Computed values

## decomposition of the CuO adsorbate to Cu and O adatoms on copper (111)
RPBE//rev-vdW-DF2 results
remark: the saddle has no imaginary mode on a rigid slab
activation barrier from the adsorbed reactant: 0.07 eV

## gas-phase reaction W(CO)5(OH2) → W(CO)5 + H2O
CCSD(T)//PBE0-D3(BJ) results
bond dissociation enthalpy at 298 K: 86.5 kJ/mol

## Cu_n cluster (n = 6) on Si(100)-(2×1) precovered with one NH2 + H pair per dimer, all NH2 on a single side of the dimer row, most favorable adsorption geometry found, cluster unreacted with the surface
HSE06+D3(BJ)//r2SCAN+rVV10 results
remark: the same calculation in r2SCAN+rVV10 missed its lab check; an atom lies within the surface; a larger cell may hold a lower, longer shape; rests on an intact structure that is metastable against reacting with the surface
binding energy per atom against free atoms (positive if bound): 2.55 eV
energy to split into adsorbed clusters of 4 and 2 atoms: 1.04 eV

## C at O's lattice site in an m-ZrO2(010) stack between TiN(001) electrodes, excess O 5.5 nm⁻², d = 0.8 Å from the electrode's outermost plane, interface 1, 1 Ti + 2 Zr coordination, 9.2×10¹³ cm^-2
HSE06 results
remark: one site in one model; the defect moves or rebonds away from this site; includes another atom's leaving its site
number of Bader electrons that the electrode gains from the defect: 0.78
Bader charge of the C atom: -0.41 e

## F on O's site in amorphous In2O3, at an O site originally bonded to In at 2.12 Å, In at 2.12 Å, In at 2.18 Å, In at 2.25 Å
DD-PBE0 results
remark: a learned potential made the glass; not checked against measurements; one site in one model; the ion has left its site, so it's more like an interstitial near a neutral vacancy
transition level below conduction band (+1/-1): -1.16 eV

## InP [F-43m], ordered alloy with Ga on 1 of 4 In sites, neutral In3GaP4 cell of symmetry P-43m, in tension along [111], other stresses relaxed
PBEsol results
true tensile stress (at 14.4% tensile strain): 12.3 GPa
true tensile stress (at 15% tensile strain): 12.3 GPa
true tensile stress (at 15.6% tensile strain): 12.2 GPa
true tensile stress (at 16.2% tensile strain): 11.3 GPa
true tensile stress (at 17.5% tensile strain): 10.6 GPa

## single O atom inserted into amorphous Ti35Si22N43, in one cell, at the most stable site, with nearby atoms Si 1.71, Ti 2.09, Ti 2.14, Ti 2.17, Ti 2.30 Å away, without zero-point energy
PBEsol on rescaled r2SCAN geometries results
remark: not checked against measurements; a site's energy may be too low, if the glass itself settled; a most stable site has a host atom moved to another place, and a lower one may have been missed; a learned potential made the glass
solution energy at the most stable site (per atom, from triplet O2 gas): -4.28 eV

## β-LiAl [Fd-3m], r2SCAN structure
LAK + Boltzmann transport with a constant mean free path results
remark: the same calculation in r2SCAN missed its lab check; the mean Hall coefficient's sign depends on the scattering that is assumed
ordinary weak-field Hall coefficient at 295 K (negative if electron-like): 1.23 ×10⁻¹⁰ m³/C

## amorphous SiO2 with 4.1×10¹⁴ OH/cm², reaction O-H* + HfCl4 → O-HfCl3* + HCl at a full inhibitor layer of butanoic acid (bound by nPrCOOH + OH* → C4H7O2* + H2O; 3.4 per nm²), A = 1.45 nm² per cell
optB88-vdW//r2SCAN+rVV10 results
remark: not checked against measurements; from a constrained structure, not a true saddle; one patch of a glass that a learned potential made; the slab has a lower form
transition-state energy (relative to the separated reactants): 0.36 eV
activation barrier (from the adsorbed state): 2.03 eV
shift of the transition-state energy by the inhibitor (inhibited less uninhibited surface, each at its best site): 1.05 eV

## phosphosilicate glass with one P to eight Si (modelled as Si32P4O74), reaction Si-O + H2O → Si-OH + H-O of one molecule with one Si-O bond, at one 1.63 Å bond picked for a low transition state, with the attacked Si bonded to 4 O, and the leaving O to 2 Si at an angle of 126° to the bond, with the molecule beside it, before it reacts
r2SCAN+rVV10 results
remark: the glass is a bond-switching model
distance from the attacked Si to the leaving O: 1.64 Å
distance from the attacked Si to the molecule's O: 4.91 Å
distance from the molecule's O to the transferred H: 0.97 Å
distance from the leaving O to the transferred H: 5.25 Å

## InGaZnO4 with an amorphous structure, Zn atom (bonded to 4 O; 3.38 Å from the defect) at interstitial H (charge -1; as H on metal; nearest metals In at 1.9 Å, Zn at 2.1 Å, Ga at 2.1 Å, Zn at 2.3 Å and In at 3.1 Å)
r2SCAN results
remark: such values missed their lab check; a learned potential made the glass; usually not the lowest form at this charge
quadrupole coupling C_Q of ⁶⁷Zn: 13.5 MHz
field-gradient asymmetry η: 0.51

## a-In–Ga–Zn–O with cation ratio In:Ga:Zn = 1:1:4, O atom (bonded to 2 In and 2 Zn; 3.26 Å from the defect) at an O vacancy holding one H (charge +1; as H on metal; the missing O was bonded to 1 In and 3 Zn; nearest metals Zn at 1.7 Å, Zn at 1.9 Å, In at 2.2 Å, Zn at 2.5 Å and Ga at 3.6 Å)
r2SCAN results
remark: such values missed their lab check; a learned potential made the glass; the sign means little, as η is near 1
quadrupole coupling C_Q of ¹⁷O: -1.82 MHz
field-gradient asymmetry η: 0.97